Crystal; System; Method; Remark; Bond length O-Ta [Å]; Bond length O-Ta (to the adsorbate) [Å]
amorphous Ta₂O₅ with a surface OH density of 4.7 nm⁻²; "surface O atom (bonded to Ta, and to Ta of the adsorbate; 0.4 Å below the adsorbate-free surface's top heavy atom) beside the adsorbed product of the step O-Ta(NtBu)(NEt2)2* + H2O → O-Ta(NtBu)(NEt2)(OH)* + HNEt2 (earlier: Ta(NtBu)(NEt2)3 binds at O-H and loses NEt2 as HNEt2), adsorbate coverage of 0.79 per nm²"; r²SCAN+rVV10; "one small patch, and a learned potential made the glass; the surface is metastable, as it has a lower form; the product may have lower forms"; 1.86; 1.96